Q: What does LAK on r2SCAN geometries give for SiGe (F-43m) with N on 0.926% of the Ge sites (2.2×10²⁰ cm⁻³) (ordered alloy, periodic array of neutral dopants, at the undoped r2SCAN lattice, site symmetry 3m, no spin-orbit coupling) (remark: not checked against measurements; one dopant per cell can't show mixed charge states)?
A: The number of free carriers per dopant in the host's bands is 0.00.

Q: What does DFT-r2SCAN give for AlSb (F-43m) with O on 1.56% of the Sb sites (2.7×10²⁰ cm⁻³) (periodic array of neutral dopants, at the undoped r2SCAN+rVV10 lattice, site symmetry 3m, no spin-orbit coupling) (remark: not checked against measurements; one dopant per cell can't show mixed charge states)?
A: The number of free carriers per dopant in the host's bands is 0.00.

Task: estimate the DFT-r2SCAN result for BAs (F-43m) at 6.25% O occupancy of the As site (2.3×10²¹ O atoms per cm³) (periodic array of neutral dopants, at the undoped r2SCAN lattice, site symmetry mm2, no spin-orbit coupling) (remark: not checked against measurements; one dopant per cell can't show mixed charge states).
Answer: number of free carriers per dopant in the host's bands 0.00

Task: estimate the LAK on r2SCAN geometries result for β-Ga2O3 (space group C2/m) doped with 6.3×10²⁰ cm⁻³ Y substituting for 1.67% of the Ga (periodic array of neutral dopants, site beside 6 O, at the undoped r2SCAN lattice, no spin-orbit coupling) (remark: not checked against measurements).
Answer: number of free carriers per dopant in the host's bands 0.00

Q: What does TASK on r2SCAN+rVV10 geometries give for rhenium-doped 2H-MoTe2 (P63/mmc) at a doping concentration of 1.6×10²¹ cm⁻³ (12.5% of Mo sites) (bulk layered crystal, periodic array of neutral dopants, at the undoped r2SCAN+rVV10 lattice, site symmetry mm2, no spin-orbit coupling) (remark: not checked against measurements; another form is close in energy, and other methods may prefer it; one dopant per cell can't show mixed charge states)?
A: The number of free carriers per dopant in the host's bands is 0.00.

Q: What does HSE06 on r2SCAN geometries give for β-Ga2O3 (C2/m) with P on 8.33% of the Ga sites (3.2×10²¹ cm⁻³) (periodic array of neutral dopants, site beside 4 O, at the undoped r2SCAN lattice, site symmetry m, no spin-orbit coupling) (remark: not checked against measurements; another form is close in energy, and other methods may prefer it; one dopant per cell can't show mixed charge states)?
A: The number of free carriers per dopant in the host's bands is 0.00.

Q: What does LAK on r2SCAN+rVV10 geometries give for 2H-MoTe2 (P63/mmc) substitutionally doped with phosphorus to 4.1×10²⁰ cm⁻³ (1.56% of the tellurium sites) (bulk layered crystal, periodic array of neutral dopants, at the undoped r2SCAN+rVV10 lattice, no spin-orbit coupling) (remark: not checked against measurements; one dopant per cell can't show mixed charge states)?
A: The number of free carriers per dopant in the host's bands is 0.00.

Q: What does TASK on r2SCAN geometries give for ZnO (P63mc) with S on 1.39% of the O sites (5.9×10²⁰ cm⁻³) (periodic array of neutral dopants, at the undoped r2SCAN lattice, no spin-orbit coupling) (remark: not checked against measurements)?
A: The number of free carriers per dopant in the host's bands is 0.00.

Task: estimate the TASK on r2SCAN geometries result for R3m InGaZnO4 with 11.1% of the In atoms replaced by Sc (1.4×10²¹ cm⁻³) (crystal with Ga and Zn in separate layers, periodic array of neutral dopants, at the undoped r2SCAN lattice, no spin-orbit coupling) (remark: not checked against measurements).
Answer: number of free carriers per dopant in the host's bands 0.00

Task: estimate the DFT-r2SCAN result for GaAs (F-43m) at a substitutional Sb doping level of 3.4×10²⁰ cm⁻³ (As-site dopant fraction x = 1.56%) (periodic array of neutral dopants, at the undoped r2SCAN lattice, no spin-orbit coupling) (remark: not checked against measurements).
Answer: number of free carriers per dopant in the host's bands 0.00

Q: What does HSE06 on r2SCAN geometries give for rutile GeO2 (P42/mnm) with a 4.17% Mo fraction on the Ge sublattice (1.5×10²¹ cm⁻³) (periodic array of neutral dopants, at the undoped r2SCAN lattice, no spin-orbit coupling) (remark: not checked against measurements; one dopant per cell can't show mixed charge states)?
A: The number of free carriers per dopant in the host's bands is 0.00.

Task: estimate the DFT-r2SCAN result for Al-doped GaN (P63mc, 1.39% of Ga sites substituted, 6.1×10²⁰ cm⁻³) (periodic array of neutral dopants, at the undoped r2SCAN lattice, no spin-orbit coupling) (remark: not checked against measurements).
Answer: number of free carriers per dopant in the host's bands 0.00